{"formula": "Ti3SiC2", "sg": "P63/mmc", "case": "(0001) surface", "xc": "DFT-r2SCAN", "workfunction [eV]": 5.07, "measured": "Ti3SiC2 (P63/mmc): work function 5.07 eV"}
{"formula": "Pt2As (0001) surface", "sg": "P63/mmc, hexagonal", "xc": "DFT-r2SCAN", "workfunction [eV]": 5.13}
{"formula": "ZrPt5Al (112) surface", "sg": "P4/mmm, tetragonal", "xc": "DFT-r2SCAN", "workfunction [eV]": 5.07}
{"formula": "RhCuAl2", "sg": "Cmme", "case": "(112) surface", "xc": "DFT-r2SCAN", "workfunction [eV]": 4.60}
{"formula": "Zr4SnB2N2 (0001) surface", "sg": "P-6m2, hexagonal", "xc": "DFT-PBEsol", "workfunction [eV]": 4.81}
{"formula": "Zr4MoRuC2N2 (001) surface", "sg": "Pmma, orthorhombic", "xc": "DFT-r2SCAN", "workfunction [eV]": 2.02}
{"formula": "YMg7 (001) surface", "sg": "Cmcm, orthorhombic", "xc": "DFT-r2SCAN", "workfunction [eV]": 3.67}
{"formula": "Ni2ZnSi (110) surface", "sg": "Fm-3m, cubic", "case": "NSP calculation", "xc": "DFT-r2SCAN", "workfunction [eV]": 4.90}
{"formula": "Zn3AsTe2 (310) surface", "sg": "Cmc21, orthorhombic", "xc": "r2SCAN+rVV10", "workfunction [eV]": 5.24}
{"formula": "TaGaAs (20-1) surface", "sg": "C2/m, monoclinic", "xc": "DFT-r2SCAN", "workfunction [eV]": 4.18}
{"formula": "LaCuSb2", "sg": "I4/mmm", "case": "(116) surface", "xc": "DFT-r2SCAN", "workfunction [eV]": 3.60}
{"formula": "Pd3Pb3Bi4 (113) surface", "sg": "P4/m, tetragonal", "xc": "DFT-r2SCAN", "workfunction [eV]": 4.11}
{"formula": "PdPt3Hg4", "sg": "P4/mmm", "case": "(201) surface", "xc": "DFT-PBEsol", "workfunction [eV]": 5.01}
{"formula": "Pd2ZnSi", "sg": "P21", "case": "(10-1) surface", "xc": "DFT-r2SCAN", "workfunction [eV]": 4.75}
{"formula": "LuHf2Pt3Sn2Bi (110) surface", "sg": "Cmc21, orthorhombic", "xc": "DFT-r2SCAN", "workfunction [eV]": 4.41}
{"formula": "MgPd2Zn (100) surface", "sg": "I4/mmm, tetragonal", "xc": "DFT-r2SCAN", "workfunction [eV]": 4.11}
{"formula": "Hf3GeSi5 (021) surface", "sg": "Cmcm, orthorhombic", "xc": "DFT-PBEsol", "workfunction [eV]": 4.77}
{"formula": "Co5MnAu6O12 (10-10) surface", "sg": "C2/m, monoclinic", "xc": "DFT-r2SCAN", "workfunction [eV]": 4.88}
{"formula": "MgZr2N (10-14) surface", "sg": "R-3m, rhombohedral", "xc": "DFT-r2SCAN", "workfunction [eV]": 3.69}
{"formula": "Hf3Pb2CN (001) surface", "sg": "P21/m, monoclinic", "xc": "DFT-r2SCAN", "workfunction [eV]": 4.60}
{"formula": "Zr4NbSi4 (010) surface", "sg": "Pnma, orthorhombic", "xc": "DFT-r2SCAN", "workfunction [eV]": 4.85}
{"formula": "Zr3O2 (11-23) surface", "sg": "R-3c, rhombohedral", "xc": "DFT-r2SCAN", "workfunction [eV]": 3.40}
{"formula": "La3Mg3Ni2Zn (10-11) surface", "sg": "P-62m, hexagonal", "case": "NSP calculation", "xc": "DFT-PBEsol", "workfunction [eV]": 3.16}
{"formula": "YHf2", "sg": "P6/mmm", "case": "(11-20) surface", "xc": "DFT-r2SCAN", "workfunction [eV]": 3.91}
{"formula": "Ti2BN (010) surface", "sg": "Cmcm, orthorhombic", "xc": "DFT-r2SCAN", "workfunction [eV]": 2.69}
{"formula": "FeSi-type PtGa (201) surface", "xc": "DFT-r2SCAN", "workfunction [eV]": 4.85}
{"formula": "NaWO3 (001) surface", "sg": "P-1, triclinic", "xc": "DFT-r2SCAN", "workfunction [eV]": 2.50}
{"formula": "CoRu2Pt2Al4 (001) surface", "sg": "I4/mmm, tetragonal", "xc": "DFT-r2SCAN", "workfunction [eV]": 5.00}
{"formula": "MgOsB2 (101) surface", "sg": "Pnma, orthorhombic", "xc": "DFT-r2SCAN", "workfunction [eV]": 3.64}
{"formula": "NaBa12Ag6", "sg": "Im-3", "case": "(211) surface", "xc": "DFT-r2SCAN", "workfunction [eV]": 2.33}
{"formula": "NiAlGe (100) surface", "sg": "F-43m, cubic", "case": "NSP calculation", "xc": "DFT-r2SCAN", "workfunction [eV]": 4.27}
{"formula": "Rb2Pt2In (001) surface", "sg": "Immm, orthorhombic", "xc": "r2SCAN+rVV10", "workfunction [eV]": 1.68}